Computed values

Crystal, Case, Method, Remark, Result
elementary step BH₂Cl* + * → BH₂* + Cl* on W(110), -, harmonic transition-state theory on RPBE//rev-vdW-DF2, -, log10 of the forward rate coefficient in s⁻¹ at 200 °C 11.4; log10 of the forward rate coefficient in s⁻¹ at 300 °C 11.7; log10 of the forward rate coefficient in s⁻¹ at 400 °C 11.9; log10 of the backward rate constant in site⁻¹ s⁻¹ at 300 °C and unit coverages 4.4; reactive sticking coefficient at 300 °C (log10) 0.0
reaction cyclo[C(CH(CH3)2)CHCHC(CH3)(O)CHCH]* → cymene* + O* on Ru(10-11), cymene: p-cymene, harmonic transition-state theory on r2SCAN+rVV10//rev-vdW-DF2, the same calculation in rev-vdW-DF2 missed its lab check on barriers, log10 of the forward rate coefficient in s⁻¹ at 200 °C 8.3; log10 of the forward rate coefficient in s⁻¹ at 300 °C 9.2; log10 of the forward rate coefficient in s⁻¹ at 400 °C 9.8; log10 of the backward rate constant in site⁻¹ s⁻¹ at 300 °C and unit coverages -2.4
the reaction CH3C(CH2)N* → CH2C(CH2)N* + H* on Ni/Si-terminated NiSi(111), -, harmonic transition-state theory on optB88-vdW//rev-vdW-DF2, the same calculation in rev-vdW-DF2 missed its lab check on barriers, log10 of the forward rate coefficient in s⁻¹ at 200 °C 2.0; log10 of the forward rate coefficient in s⁻¹ at 300 °C 3.8; log10 of the forward rate coefficient in s⁻¹ at 400 °C 5.1
HCO(ads) → CH(ads) + O(ads) on Al-terminated γ-TiAl(110), -, harmonic transition-state theory on r2SCAN+rVV10//rev-vdW-DF2, the same calculation in rev-vdW-DF2 missed its lab check on barriers; the slab's lower magnetic state isn't used, log10 of the forward rate coefficient in s⁻¹ at 200 °C 10.7; log10 of the forward rate coefficient in s⁻¹ at 300 °C 11.2; log10 of the forward rate coefficient in s⁻¹ at 400 °C 11.5; log10 of the backward rate constant in site⁻¹ s⁻¹ at 300 °C and unit coverages -9.9